Simulation summary

crystal & space group & system & method & remark & result \\
\hline
zinc-blende GaAs & F-43m & F on As's site, net spin 1 μB at charge +1 and 0 μB at charge 0 & HSE06 + one-dimensional multiphonon theory & one charge is never the lowest (negative U); it has rearranged away from the named sites; one vibration describes it poorly; other routes probably dominate; such values missed their lab check badly, and real capture can be far faster & electron capture cross section by direct multiphonon emission at 300 K for the defect in charge state +1 9e-15 cm²; electron capture cross section by direct multiphonon emission at 150 K for the defect in charge state +1 3.6e-15 cm²; electron capture cross section by direct multiphonon emission at 450 K for the defect in charge state +1 1.1e-14 cm²; electron capture coefficient C_n at 300 K by direct multiphonon capture, initial charge state +1 4.3e-07 cm³/s; E_σ for electron capture near 300 K, initial charge state q = +1 0.02 eV \\
zirconium trialuminide & I4/mmm & Strukturbericht D0_23 & RPBE on rescaled r2SCAN geometries & not checked against measurements & bulk Sharvin conductance per unit area in the [110] direction at 300 K 0.422 ×10¹⁵ S/m² \\
a Si vacancy near the interface of Si4O5N2 on Si(001) & - & 3.4 Å into the Si from interface 1, at a site bonded to 4 Si, Fermi level at the VBM of Si, against Si & HISS & one site in one model; a nearby site is lower; a lower state of another sort isn't counted; not converged with the cell's size; not checked against measurements & defect formation energy E_f for q = -2 7.21 eV \\
reaction RhO(Cp)* → RhO* + (Cp)* on Rh(100) & - & - & rev-vdW-DF2 & - & rhodium-carbon distance in the activated complex (bond being broken) 2.86 Å; ν_imag of the transition state (magnitude, slab frozen) 87 cm^-1; net Bader charge of the adsorbate at the transition state -0.75 e; zero-point energy correction to the forward activation energy -0.01 eV \\
freestanding HfO2 membrane with (100) faces and 6 cation layers, derived from the polar oIII polymorph (Pca2_1) & - & c-polar, 1×2, unterminated surfaces, Ce for Hf at 1 per 51 Å² cell, dopants sited in the second cation layer & LDA on r2SCAN+rVV10 geometries & the same calculation in r2SCAN+rVV10 missed its lab check & Ce segregation energy from the middle of the slab, negative values favourable -0.123 eV per Ce \\
the reaction Al(CH3)2* + CuI* → Al(CH3)2I* + Cu* on Al/Cu-terminated η2-CuAl(001) (axes b < c < a) & - & - & harmonic transition-state theory on rev-vdW-DF2 & this method missed its lab check on barriers & lg(k_f/s⁻¹) at 200 °C, site-normalised, unit coverages 5.1; lg(k_f/s⁻¹) at 300 °C, site-normalised, unit coverages 6.4; lg(k_f/s⁻¹) at 400 °C, site-normalised, unit coverages 7.4; common logarithm of the rate constant of the back reaction in s⁻¹ per site, at 300 °C and unit coverages 9.0 \\
HZO & Pc & La_Zr-W_Hf, polar orthorhombic phase, Hf and Zr in alternate (001) planes, charge -2, spin 3/2, about C1 symmetry, nucleus: O with 1 Hf at 2.05 Å, 1 W at 2.11 Å, 1 Zr at 2.18 Å and 1 La at 2.83 Å, 2.11 Å from the atom with the most spin & DFT-HSE06 & - & ¹⁷O isotropic hyperfine coupling constant -0.99 MHz; anisotropic ¹⁷O hyperfine coupling constant b (A∥ = a + 2b) 2.00 MHz; spin density integrated over the atom's Voronoi cell 0.111 electrons; spin-up minus spin-down p occupation in the atom's PAW sphere 0.027 electrons \\
freestanding (001)-oriented film of GeO2 in the α-PbO2 structure (Pbcn, 6 cation layers thick) & - & indices based on a 4.3 × 5.3 × 4.8 Å unit cell, 2×1 supercell, coverage of 5 H2O per 46 Å² on each side & r2SCAN+rVV10 & not checked against measurements & layer-averaged bond length for cation layer 1 (layer 1 outermost, both faces averaged) 1.888 Å; layer-averaged bond length for cation layer 2 (layer 1 outermost, both faces averaged) 1.887 Å; layer-averaged bond length for cation layer 3 (layer 1 outermost, both faces averaged) 1.891 Å \\